DFT results

r²SCAN+rVV10//rev-vdW-DF2 run on decomposition of adsorbed Al(CH₃CH(CH₂)CH₃)F₂ to adsorbed AlF₂ and CH₃CH(CH₂)CH₃ on aluminum-terminated Ni₂Al₃(10-11) (remark: this method puts whole depositions too far uphill) finished: reaction energy (each species adsorbed separately) = 0.41 eV